crystal & symmetry & method & result \\
\hline
WPd12 & Im-3, cubic & r2SCAN meta-GGA & principal component of the electric field gradient at the tungsten site 0.00 ×10²¹ V/m²; principal component of the electric field gradient at the palladium site 7.70 ×10²¹ V/m²; η_Q(Pd) 0.06; Pd quadrupolar coupling constant C_Q (absolute value) 123 MHz; highest NQR transition frequency for Pd 36.8 MHz \\
C5H8NO3PS & P21/c, monoclinic & r²SCAN+rVV10 & principal component of the electric field gradient at the sulfur site 17.5 ×10²¹ V/m²; η_Q(S) 0.13; S quadrupolar coupling constant C_Q (absolute value) 29.4 MHz; highest NQR transition frequency for S 14.7 MHz \\
Tl3GaTh2Te6 & C2/m, monoclinic & r²SCAN+rVV10 & principal component of the electric field gradient at the gallium site 2.00 ×10²¹ V/m²; η_Q(Ga) 0.02; Ga quadrupolar coupling constant C_Q (absolute value) 8.25 MHz; highest NQR transition frequency for Ga 4.13 MHz; principal component of the electric field gradient at the thorium site -7.39 ×10²¹ V/m²; η_Q(Th) 0.70 \\
C12H22N2O3S & Pc & r²SCAN+rVV10 & principal component of the electric field gradient at the sulfur site -1.69 ×10²¹ V/m²; η_Q(S) 0.58; S quadrupolar coupling constant C_Q (absolute value) 2.83 MHz; highest NQR transition frequency for S 1.49 MHz \\
La3Rh4Ga2 & C2/m, monoclinic & r2SCAN meta-GGA & principal component of the electric field gradient at the gallium site 8.53 ×10²¹ V/m²; η_Q(Ga) 0.31; Ga quadrupolar coupling constant C_Q (absolute value) 35.3 MHz; highest NQR transition frequency for Ga 17.9 MHz \\
TlYSi2O6 & C2/c, monoclinic & r2SCAN meta-GGA & principal component of the electric field gradient at the thallium site 6.84 ×10²¹ V/m²; η_Q(Tl) 0.54; principal component of the electric field gradient at the yttrium site 11.5 ×10²¹ V/m²; η_Q(Y) 0.20; principal component of the electric field gradient at the silicon site -4.40 ×10²¹ V/m²; η_Q(Si) 0.05 \\
CsAlP2SeS6 & C2, monoclinic & r²SCAN+rVV10 & principal component of the electric field gradient at the cesium site 6.52 ×10²¹ V/m²; η_Q(Cs) 0.72; Cs quadrupolar coupling constant C_Q (absolute value) 0.541 MHz; highest NQR transition frequency for Cs 0.110 MHz; principal component of the electric field gradient at the aluminum site -0.60 ×10²¹ V/m²; η_Q(Al) 0.31 \\
Y4AlSn3 & Pmm2, orthorhombic & r2SCAN meta-GGA & principal component of the electric field gradient at the aluminum site -1.59 ×10²¹ V/m²; η_Q(Al) 0.97; Al quadrupolar coupling constant C_Q (absolute value) 5.63 MHz; highest NQR transition frequency for Al 1.50 MHz \\
KNbOBr2Cl2 & C2 & r²SCAN+rVV10 & principal component of the electric field gradient at the potassium site -0.39 ×10²¹ V/m²; η_Q(K) 0.95; K quadrupolar coupling constant C_Q (absolute value) 0.568 MHz; highest NQR transition frequency for K 0.324 MHz; principal component of the electric field gradient at the niobium site -13.2 ×10²¹ V/m²; η_Q(Nb) 0.17 \\
CaMgIrGe2 & I-4m2, tetragonal & r2SCAN meta-GGA & principal component of the electric field gradient at the calcium site -0.55 ×10²¹ V/m²; η_Q(Ca) 0.00; Ca quadrupolar coupling constant C_Q (absolute value) 0.542 MHz; highest NQR transition frequency for Ca 0.116 MHz; principal component of the electric field gradient at the magnesium site 0.68 ×10²¹ V/m²; η_Q(Mg) 0.00 \\
Gd2Zn(SO4)2(TeO3)2 & P-1, triclinic & r2SCAN meta-GGA & principal component of the electric field gradient at the gadolinium site -4.91 ×10²¹ V/m²; η_Q(Gd) 0.73; Gd quadrupolar coupling constant C_Q (absolute value) 151 MHz; highest NQR transition frequency for Gd 81.8 MHz; principal component of the electric field gradient at the zinc site -4.81 ×10²¹ V/m²; η_Q(Zn) 0.81 \\
W2CrB2 & P4/mbm, tetragonal & r2SCAN meta-GGA & principal component of the electric field gradient at the boron site 0.28 ×10²¹ V/m²; η_Q(B) 0.62; B quadrupolar coupling constant C_Q (absolute value) 0.270 MHz; highest NQR transition frequency for B 0.144 MHz \\